DFT results

| compound | space group | case | theory | result | experiment |
|---|---|---|---|---|---|
| GePN3 | Cc | - | an independent-particle absorption spectrum (r²SCAN, shifted to HSE06's gap) | calculated height of the onset of absorption above the band gap 0.01 eV; birefringence at 589 nm 0.104; refractive index at 589 nm 2.05 | - |
| Ga2SiTe | I-42d | gap: own, wavelength: 589, thickness: 500 | r2SCAN meta-GGA | calculated height of the onset of absorption above the band gap 0.41 eV; calculated Kane energy of the transition across the least direct gap 0.00 eV; refractive index at 589 nm 4.12; birefringence at 589 nm 0.011 | - |
| Cs2Se | Pnma | - | an independent-particle absorption spectrum (r²SCAN, shifted to HSE06's gap) | calculated height of the onset of absorption above the band gap 0.37 eV | - |
| brookite titanium dioxide | - | - | an independent-particle absorption spectrum (r²SCAN, shifted to HSE06's gap) | calculated height of the onset of absorption above the band gap 0.40 eV; birefringence at 589 nm 0.091; refractive index at 589 nm 2.46 | size of the birefringence 0.12 (brookite), refractive index 2.7 (brookite) |
| tellurium trioxide | R-3c | - | an independent-particle absorption spectrum (r²SCAN, shifted to HSE06's gap) | calculated height of the onset of absorption above the band gap 0.27 eV; birefringence at 589 nm 0.062; refractive index at 589 nm 2.26 | - |
| ZrGeO4 | I41/a | - | an independent-particle absorption spectrum (r²SCAN, shifted to HSE06's gap) | calculated height of the onset of absorption above the band gap 0.25 eV; birefringence at 589 nm 0.051; refractive index at 589 nm 2.06 | - |
| Li2GeTe3 | Cmc21 | gap: own, wavelength: 589, thickness: 500 | r2SCAN meta-GGA | calculated height of the onset of absorption above the band gap 0.53 eV; calculated Kane energy of the transition across the least direct gap 0.05 eV; refractive index at 589 nm 3.35; birefringence at 589 nm 0.717 | - |
| Ge2TeSe2 | Cc | gap: HSE06, wavelength: 589, thickness: 500 | an independent-particle absorption spectrum (r²SCAN+rVV10, shifted to HSE06's gap) | calculated height of the onset of absorption above the band gap 0.17 eV; refractive index at 589 nm 3.44; birefringence at 589 nm 0.930 | - |